{"compound": "HfSbSiSe6", "space_group": "Cm", "method": "r²SCAN+rVV10", "D_calc [g/cm^3]": 5.14, "E_hull (compound itself excluded from the hull) [meV atom⁻¹]": 70, "cohesive energy Ec [eV atom⁻¹]": 4.09}
{"compound": "NiIr2O5", "space_group": "Pnnm", "method": "r²SCAN+U", "D_calc [g/cm^3]": 10.35, "E_hull (compound itself excluded from the hull) [meV atom⁻¹]": 146, "DOS(EF) [per eV per atom]": 0.35}